First-principles data

With PW91, we obtain for SnHfS4 (space group #7) an orientationally averaged effective hole mass (harmonic average) of 0.588 m_0.
With WC, we obtain for ZrSiC2 (space group #186) an orientationally averaged effective hole mass (harmonic average) of 0.969 m_0.
With DFT (PBE), we obtain for Al4GaIn2P7 (space group #44) (biaxially strained by +0.5% in the (001) plane) an orientationally averaged effective hole mass (harmonic average) of 0.372 m_0, a strain-induced change in total energy of 0.374 meV/atom and a direction-averaged in-plane stress σip (positive for tension) of 0.563 GPa.
Calculations on Zn2SO (space group Cm) (+4.5% shear strain between [001] and [100]) with DFT (PBEsol) yield an orientationally averaged effective hole mass (harmonic average) of 0.451 m_0, a strain-induced change in total energy of 3.024 meV/atom and a shear stress of 1.425 GPa.
With RPBE, we obtain for geikielite (MgTiO3) (space group R-3) (remark: doubtful) an orientationally averaged effective hole mass (harmonic average) of 2.386 m_0.
Calculations on IrTaO4 (space group #14) (pressure: 15 GPa) with r2SCAN+D3(BJ)-ATM (remark: doubtful) yield an orientationally averaged effective hole mass (harmonic average) of 1.103 m_0.
Calculations on InAl3N4 (space group Pm) (on the lattice of GaAl3N4) with DFT (PBE) yield an orientationally averaged effective hole mass (harmonic average) of 0.779 m_0.
With DFT-LDA, we obtain for ordered PbZr0.5Ti0.5O3 (space group #160) an orientationally averaged effective hole mass (harmonic average) of 0.621 m_0.
With DFT (PBE), we obtain for LuTaO4 (space group Cmmm) (remark: doubtful) an orientationally averaged effective hole mass (harmonic average) of 2.224 m_0.
With DFT (PBE), we obtain for ordered In0.125Al0.875N (space group #156) an orientationally averaged effective hole mass (harmonic average) of 0.811 m_0.
Calculations on CrO3 (space group #40) (under uniaxial strain of +3% in the [100] direction) with r2SCAN meta-GGA (remark: doubtful) yield an orientationally averaged effective hole mass (harmonic average) of 2.121 m_0.
With DFT (PBE), we obtain for defect chalcopyrite Ga2ZnSe4 (biaxially strained by +2% in the (001) plane) an orientationally averaged effective hole mass (harmonic average) of 0.309 m_0.
Calculations on W2MoS4Se2 (space group Cm) with DFT (PBE) yield an orientationally averaged effective hole mass (harmonic average) of 0.714 m_0.
With PBEsol+D3, we obtain for Mg2Zn3O5 (space group R3m) an orientationally averaged effective hole mass (harmonic average) of 0.823 m_0, a polycrystalline shear modulus in the Voigt-Reuss-Hill approximation of 36.73 GPa, a polycrystalline Young's modulus (Hill) of 101.4 GPa, a C11 of 216.1 GPa and a C12 of 117.1 GPa.
With DFT (PBE), we obtain for AlGa6P7 (space group #160) (under uniaxial strain of +2% in the [11-20] direction) an orientationally averaged effective hole mass (harmonic average) of 0.217 m_0, a strain-induced change in total energy of 3.178 meV/atom and a uniaxial stress σ (positive in tension) of 2.491 GPa.
Calculations on ordered Hf0.5Zr0.5O2 (space group #7) (biaxially strained by +0.8% in the (001) plane) with r2SCAN meta-GGA yield an orientationally averaged effective hole mass (harmonic average) of 1.743 m_0, a strain-induced change in total energy of 1.840 meV/atom and a direction-averaged in-plane stress σip (positive for tension) of 3.626 GPa.
Calculations on ordered GeS0.2Se0.4Te0.4 (space group #44) with revPBE (remark: doubtful) yield an orientationally averaged effective hole mass (harmonic average) of 0.133 m_0.
With r2SCAN meta-GGA, we obtain for ordered In0.75Al0.25N (space group #8) an orientationally averaged effective hole mass (harmonic average) of 0.293 m_0.
Calculations on CdZnNb2S7 (space group C2) (-1.5% biaxial strain in the (001) plane) with optB88-vdW yield an orientationally averaged effective hole mass (harmonic average) of 0.495 m_0.
With rev-vdW-DF2, we obtain for CuK2AsCl6 (space group #225) an orientationally averaged effective hole mass (harmonic average) of 0.363 m_0, a polycrystalline shear modulus in the Voigt-Reuss-Hill approximation of 15.00 GPa, a polycrystalline Young's modulus (Hill) of 39.68 GPa, a C11 of 57.70 GPa and a C12 of 27.20 GPa.
Calculations on ordered Ge1.5Si1.5N4 (space group #5) (under uniaxial strain of -2% in the [001] direction) with DFT (PBEsol) (remark: doubtful) yield an orientationally averaged effective hole mass (harmonic average) of 1.335 m_0.
With GLLB-SC, we obtain for Ca3NP (space group Pm-3m) an orientationally averaged effective hole mass (harmonic average) of 0.362 m_0.
With r2SCAN meta-GGA, we obtain for CdLi2SiTe4 (space group #82) ([100]–[001] shear strain: +4.5%) an orientationally averaged effective hole mass (harmonic average) of 0.442 m_0, a strain-induced change in total energy of 3.409 meV/atom and a shear stress of 0.781 GPa.
With DFT (PBE), we obtain for ordered Cd0.25Zn0.75O (space group #121) (remark: doubtful: the gap is so narrow that the bands may be inverted) an orientationally averaged effective hole mass (harmonic average) of 0.216 m_0.